DFT results

| compound | symmetry | method | remark | reflectance R at λ = 589 nm [%] | n(589 nm) | absorption index k at 589 nm | n(193 nm) | absorption index k at 193 nm |
|---|---|---|---|---|---|---|---|---|
| Au12InSi | R-3 | r2SCAN | doubtful: it relaxed to a cell whose proportions differ from the given one's by over 8% | 74.48 | 1.493 | 4.146 | 1.459 | 1.701 |